First-principles data

Si4Ge3C [P-43m], Bi-on-Si substitution, 1/16 substitution
functional: PBE
energy of substitution: 1.31 eV

NbCrN (100) [P4/nmm], t_film = 6.0 Å
functional: PBEsol
density of states within about 0.2 eV of the Fermi energy: 0.812 states/eV per atom